rock-salt GaN (space group Fm-3m)
functional: HISS
calculated largest Eg near the Fermi energy: 2.676 eV
calculated HOMO-LUMO gap: 2.676 eV
measured: GaN (P63mc): band gap 3.4 eV (bulk)